Computed values

* a-Zr54Nb46: r2SCAN (remark: a learned potential made the glass) density 7.289 g/cm³, mean coordination 12.663, mean bond length 3.121 Å, formation energy 0.153 eV/atom